crystal & system & functional & lowest Wiberg bond order from Ti to the ligand's alcohol OH & highest Wiberg bond order from Ti to the ligand's alcohol OH & Wiberg bond index (WBI) of the Ti–oxo bond & Wiberg bond index between titanium and the aqua ligand \\
\hline
dication [TiO(C$_{2}$H$_{6}$O$_{2}$)(H$_{2}$O)$_{3}$]²⁺ in water & distorted octahedral, singlet, ligand bound by 2 alcohol OH, protonated at coordinated alcohol O ×2; ligand, in any protonation state: ethylene glycol & ωB97M-V/SMD//B3LYP-D4 with no outer waters & 0.17 & 0.40 & 2.12 & 0.40 \\